Simulation summary

RPBE run on Nb diffusion in bulk hcp Ru (remark: the same calculation in r2SCAN missed its lab check) finished: ΔE_sub of Nb relative to the most stable Nb state there = 0.00 eV, energy of substitutional Nb paired with an Ru-site vacancy, relative to the lowest-energy Nb state there = 2.54 eV
DFT (PBEsol) run on Nb bulk diffusion in Mo (bcc) (remark: the same calculation in r2SCAN missed its lab check) finished: ΔE_sub of Nb relative to the most stable Nb state there = 0.00 eV, energy of substitutional Nb paired with an Mo-site vacancy, relative to the lowest-energy Nb state there = 2.96 eV